At the SCAN level, monoclinic barium bismuthate (space group C2/m, No. 12) shows a theoretical E$_{g}$ of 0.4 eV.